Calculated properties

a Si vacancy near the interface of nitrided SiO2 on the polar faces of 4H-SiC (3.2 Å into the 4H-SiC from interface 1, the Si face, (0001), of 4H-SiC against nitrided SiO2) was studied in DFT-HSE06 (remark: one site in one model; shallow levels aren't counted; the defect moves or rebonds away from this site; its rebonding leaves an atom further out short of a bond; a broken-symmetry spin state), where its equilibrium charge state for E_F = E_VBM of 4H-SiC equals 2 e and its defect charge state with the Fermi level at the conduction band edge of 4H-SiC equals -3 e.